Task: estimate the DFT-r2SCAN result for Sc on Al's site in Al2Sc (Fd-3m).
Answer: relaxation volume (192-site supercell) 12.7 Å³ and distance from the defect atom to the nearest Al atom 2.72 Å